* TeMoO6 (P4mm, no. 99): PET-MAD-S 1.6 (machine-learned potential) mean atomic volume 13.7 A^3/atom
* AlBNP (P3m1, no. 156): r2SCAN+rVV10 D(E) averaged from about 0.2 eV below to about 0.2 eV above EF 0.130 states/eV per atom
* MoReS4, sheet: DFT (PBEsol) D(E) averaged from about 0.2 eV below to about 0.2 eV above EF 0.497 states/eV per atom
* Bi2LuO4Cl (P4/mmm, no. 123), -1.5% biaxial strain in the (001) plane, other dimensions held: DFT (PBE) energy relative to the unstrained structure 6.816 meV/atom, average in-plane stress (σxx + σyy)/2 (tensile > 0) -4.153 GPa